Simulation summary

formula  symmetry  functional  remark  formation energy referenced to the Imma phases of CaPbSn2Te4 and CaPbSn2S4 [meV atom⁻¹]
monoclinic CaPbSn2TeS3  No. 12  HSE06  doubtful: it includes the strain energy of another functional's geometry  80.31
monoclinic CaPbSn2Te3S  No. 12  PBEsol  doubtful: the cell and its end members may not have kept one structure  62.64